First-principles data

compound; symmetry; theory; normalized first moment of the occupied S 3p projected density of states about the VBM [eV]
hexagonal LuHS; P-6m2; r2SCAN; -3.25